{"formula": "alpha-quartz SiO2", "sg": "P3221", "case": "interstitial Ag, charge +2, spin 1/2, about C2 symmetry, nucleus: Si with 4 O at 1.57 to 1.69 Å, 2.88 Å from the atom with the most spin, mean of 2 alike", "xc": "PBEsol on HSE06 geometries", "remark": "the isotropic part lacks core polarization", "²⁹Si isotropic hyperfine coupling constant [MHz]": 6.57, "anisotropic ²⁹Si hyperfine constant b (A∥ = a + 2b) [MHz]": 0.33}
{"formula": "InGaZnO4 (amorphous, low density, 5.53 g/cm³)", "case": "O atom (bonded to 2 In and 1 Ga; 3.73 Å from the defect) at interstitial H (charge +1; as a hydroxyl; nearest metals In at 2.6 Å, In at 2.7 Å, Zn at 2.8 Å, Zn at 3.0 Å and In at 3.1 Å)", "xc": "HSE06 on r²SCAN geometries", "remark": "such values missed their lab check; a learned potential made the glass", "¹⁷O quadrupolar coupling constant C_Q [MHz]": 5.57}